First-principles data

* NaLi2N3O6 [Imm2]: GGA-PBE (remark: doubtful: the cell and its end members may not have kept one structure) alloy formation enthalpy from the Imm2 parent compounds NaNO2 and LiNO2 11.47 meV/atom